Task: estimate the r2SCAN+U result for orthorhombic LiMnH₂P₂O₈ (P2₁2₁2).
Answer: EFG Vzz (Li) 0.143 ×10²¹ V/m², η of the EFG at Li 0.51, absolute value of the nuclear quadrupole coupling constant of lithium 0.139 MHz, maximum lithium nuclear quadrupole resonance (NQR) frequency 0.072 MHz, EFG Vzz (Mn) -3.03 ×10²¹ V/m² and η of the EFG at Mn 0.43

Task: estimate the r²SCAN result for orthorhombic Rh₂BaSi₂ (Fddd).
Answer: EFG Vzz (Si) 4.42 ×10²¹ V/m² and η of the EFG at Si 0.51

Q: What does r2SCAN+rVV10 give for CuP2Se6 (C2/c)?
A: The EFG Vzz (Cu) is 2.74 ×10²¹ V/m², the η of the EFG at Cu is 0.85, the absolute value of the nuclear quadrupole coupling constant of copper is 14.6 MHz, the maximum copper nuclear quadrupole resonance (NQR) frequency is 8.10 MHz, the EFG Vzz (P) is -2.52 ×10²¹ V/m² and the η of the EFG at P is 0.71.

Task: estimate the r²SCAN result for hexagonal Zr₅Sb₃P (P6₃/mcm).
Answer: EFG Vzz (Sb) 13.5 ×10²¹ V/m², η of the EFG at Sb 0.43, absolute value of the nuclear quadrupole coupling constant of antimony 177 MHz, maximum antimony nuclear quadrupole resonance (NQR) frequency 51.3 MHz, EFG Vzz (P) 0.72 ×10²¹ V/m² and η of the EFG at P 0.00

Q: What does r2SCAN+rVV10 give for monoclinic Ag₂CsClF₂ (P2₁/m)?
A: The EFG Vzz (Cl) is 7.30 ×10²¹ V/m², the η of the EFG at Cl is 0.28, the absolute value of the nuclear quadrupole coupling constant of chlorine is 14.4 MHz and the maximum chlorine nuclear quadrupole resonance (NQR) frequency is 7.30 MHz.

Task: estimate the r2SCAN+rVV10 result for monoclinic MgPbLiCl₅ (C2/c).
Answer: EFG Vzz (Mg) -0.67 ×10²¹ V/m², η of the EFG at Mg 0.82, absolute value of the nuclear quadrupole coupling constant of magnesium 3.20 MHz and maximum magnesium nuclear quadrupole resonance (NQR) frequency 0.872 MHz

Task: estimate the r2SCAN+rVV10 result for tetragonal HgCs₂Cl₂F₂ (I4/mmm).
Answer: EFG Vzz (Cs) 4.12 ×10²¹ V/m², η of the EFG at Cs 0.00, absolute value of the nuclear quadrupole coupling constant of cesium 0.342 MHz, maximum cesium nuclear quadrupole resonance (NQR) frequency 0.073 MHz, EFG Vzz (Cl) 14.3 ×10²¹ V/m² and η of the EFG at Cl 0.00

Q: What does r2SCAN+rVV10 give for monoclinic PtBa₈N₂ (C2/c)?
A: The EFG Vzz (N) is 0.99 ×10²¹ V/m², the η of the EFG at N is 0.70, the absolute value of the nuclear quadrupole coupling constant of nitrogen is 0.488 MHz and the maximum nitrogen nuclear quadrupole resonance (NQR) frequency is 0.452 MHz.